Formula & Space group & Case & Method & Remark & Result \\
\hline
Cs2CdAsH & P21/m & (100) surface, 14.5 Å film & HSE & - & electron affinity (EA) 0.8 eV \\
Ti5Cu & Cmmm & (100) surface, 8.0 Å film & r²SCAN & - & electronic density of states near the Fermi level (within about 0.2 eV) 1.404 states/eV per atom \\
(101) Ga$_5$Ti$_4$V surface & P4/mmm & film thickness 8.1 Å & r²SCAN & doubtful & average nearest-neighbor distance 2.664 Å; film thickness measured between the outermost atomic centers 7.394 Å; smallest interatomic separation 2.539 Å \\
Cd$_3$PbS$_3$Se & Cm & - & r²SCAN & - & compression modulus 38 GPa \\